First-principles data

formula & symmetry & case & method & result \\
\hline
LiSrAs & P4/nmm & on the lattice of LiSrP & r2SCAN meta-GGA & computed direct band gap 1.016 eV \\
LiHg$_{2}$BSe$_{4}$ & I$\bar{4}$ & +1.5% biaxial strain in the (001) plane & PBE0 & computed direct band gap 2.180 eV; strain energy 2.271 meV/atom; average in-plane normal stress (+ tensile, − compressive) 1.039 GPa \\